Calculated properties

Formula  Case  Theory  Remark  Segregation energy from a substitutional site in bulk Ir (negative if bound) [eV]
Mn at the fcc Ir Σ5 (210)[001] symmetric tilt GB  X_Ir substitutional at the GB, distance to GB plane 1.2 Å, one X atom per 0.83 nm²  r2SCAN meta-GGA  this method missed its lab check  -0.04